Simulation summary

Compound  Symmetry  Case  Theory  Remark  Result  observed
Ni3InN  Pm-3m  Zn substituting for In, 1 in 8  PET-OMat-S (machine-learned potential)  -  substitutional energy -0.36 eV  -
In₂Ga₄Te₅Se  -  neutral V_Te center (site 5 of 5) in a sheet, 36-atom supercell  GGA-PBEsol  -  computed widest gap in the density of states around EF 1.383 eV; computed HOMO-LUMO energy gap ΔEHL 1.383 eV  -
Cs₂H₂SSe  P1, no. 1  neutral V_H center (next to 1 S), 36-atom supercell  HLE17  -  cell spin magnetic moment 1 μB  -
Mg3V2O8  Cmce  -  revTPSS  -  computed widest gap in the density of states around EF 3.613 eV; computed HOMO-LUMO energy gap ΔEHL 3.613 eV  optical gap = 3.85 eV (fundamental absorption boundary, optical absorption)
VO  P4/nmm  neutral V vacancy, 32-atom cell  HSE  doubtful  cell spin magnetic moment 11 μB; maximum site-projected spin moment 2.514 μB  -
Ti₃Pt₃Ge₂Si  Imm2, no. 44  -  GGA-PBEsol  -  bulk elastic modulus 171 GPa  -
Ta₂Mo₄B₃C  Amm2, no. 38  -  GGA-PBEsol  -  V/N 11.4 Å³ per atom  -
NaAlPb2O6  R3  neutral Pb vacancy (site 1 of 2), 40-atom cell  PBEsol+SOC  -  cell spin magnetic moment 4 μB; maximum site-projected spin moment 0.567 μB; largest magnitude of the atomic orbital moment μL 0.005 μB  -
MoZn₃  Pm-3m, no. 221  -  PET-OMat-S (machine-learned potential)  -  V/N 14.5 Å³ per atom  -
Mg₅Pt₂  C2/c, no. 15  (001) facet, t_film = 3.7 Å  HISS  -  computed bandgap 0.00 eV  -
Rb₂Sn₂O₃  R-3m, no. 166  -  r²SCAN  -  computed widest gap in the density of states around EF 1.356 eV; computed HOMO-LUMO energy gap ΔEHL 1.356 eV  -
CdHg₃ZnTe₅  Imm2, no. 44  -  PET-OMAD-S+D3(BJ) (machine-learned potential)  without LO-TO splitting  highest Γ-point phonon frequency 184 cm⁻¹  -
SrPt2Zn4  P42/mnm  (001) surface, 10.3 Å film  r²SCAN  -  surface energy per unit area 1.20 J m-2  -
La₆CO₅  C2/m, no. 12  -  HSE12s  -  density of states within about 0.4 eV of the Fermi energy 0.289 states/eV per atom  -
ScNi₂B  P3₂12, no. 153  Pd_Ni center, 1/18 substitution  PET-OMat-S (machine-learned potential)  -  substitutional energy -0.09 eV  -
BaScV₂O₈  P-3m1, no. 164  neutral Vac_O center (1-fold site), 36-atom host supercell, chemical potentials taken from the elemental phases  BLYP  doubtful: it includes the strain energy of another functional's geometry  energy of formation -0.84 eV  -
CaMgLa2  P4mm  (110) surface, 5.2 Å film  BEEF-vdW  -  electron work function 2.93 eV  -
triiron aluminide  Fm-3m, no. 225  Pt_Fe center (next to 4 Al and 4 Fe), x_Pt = 16.7%  GGA-PBEsol  -  density of states within about 0.4 eV of the Fermi energy 0.731 states/eV per atom; spin polarization near the Fermi level -25.65 %; cell spin magnetic moment 10.39 μB; maximum site-projected spin moment 2.528 μB  -
hexagonal YGaO₃  P6₃cm, no. 185  C_Ga center, 1/6 substitution  HSE  doubtful  cell spin magnetic moment 0.500 μB; maximum site-projected spin moment 0.085 μB  -
MnAuCuAl  F-43m, no. 216  -  mTASK  -  density of states within about 0.4 eV of the Fermi energy 0.292 states/eV per atom; spin polarization near the Fermi level -22.30 %; maximum site-projected spin moment 4.315 μB  -
Pb₂Ti₃O₈  P-1, no. 2  Ga_Pb center, 1/4 substitution  PBEsol+DMFT  -  largest persistent d-electron local moment in the paramagnet 0.810 μB; instantaneous d-shell moment (maximum over sites) 1.358 μB  -
PtIn₂  Fm-3m, no. 225  (311) facet, t_film = 9.6 Å  r²SCAN  -  electron work function 4.43 eV  -
zirconium tritelluride  -  two-dimensional (2D) nanosheet  EV93  -  computed HOMO-LUMO energy gap ΔEHL 0.000 eV  -
MgLaY  I4mm, no. 107  (100) facet, t_film = 3.7 Å  HSEsol  doubtful: it includes the strain energy of another functional's geometry  surface energy per unit area 1.01 J m-2  -